We ran r2SCAN+rVV10 on Cr2BiBr2I [Pmm2] and found that its calculated Eg is 0.0 eV.

We ran rSCAN on Mg4H7F [Amm2] (-1% uniaxial strain along [010]) and found that its calculated Eg is 4.5 eV.

Measurements on unstrained SiO2 (hexagonal, P3121) find a band gap of 8.9 eV (direct). We ran GGA-PBEsol on high tridymite (silica) (+2.4% [11-20] uniaxial strain) and found that its calculated Eg is 5.3 eV.

When ordered InP0.5As0.5 [P-4m2, #115] (ε_biax = +0.75% in the (001) plane) is calculated with GW (G0W0 from PBE), the calculated Eg is 0.6 eV.

We ran HSE06@PBE on AgK2SbBr6 [Fm-3m, #225] (under 4 GPa pressure) and found that its calculated Eg is 1.2 eV.

When In2GeSiO7 [Cm, #8] ((001) biaxial strain, ε∥ = +2.4%, ε⊥ = 0) is calculated with HSE06@PBE, the calculated Eg is 3.8 eV.

We ran GGA-PBE on HfZrN2 [P4/nmm] (-1.2% biaxial strain in the (110) plane) and found that its calculated Eg is 0.0 eV.

When Si0.5Ge0.5 (alloy, amorphous) is measured, the optical gap is 1.43 eV (film, hydrogenated a-Si,Ge:H, about 50 at.% Ge, magnetron sputtered, Tauc plot). We ran PBE+D2 on SiGe [P63/mmc] and found that its calculated Eg is 0.0 eV.

We ran HSE06@PBE on Zn3S2Se [P3m1, #156] (under 1.5 GPa pressure) and found that its calculated Eg is 2.8 eV.

We ran HSE06@PBE on ordered Ge0.5Si0.5O2 [P-421m, #113] and found that its calculated Eg is 5.0 eV.

When GaAl5N6 [Amm2] is calculated with HSE06@PBE, the calculated Eg is 4.2 eV.

When SrSe (NaCl type, Fm-3m) at ambient pressure is measured, the optical gap is 3.73 eV (300 K, absorption edge). When rock-salt SrSe [Fm-3m] (at 8 GPa) is calculated with HSE06@PBE, the calculated Eg is 2.8 eV.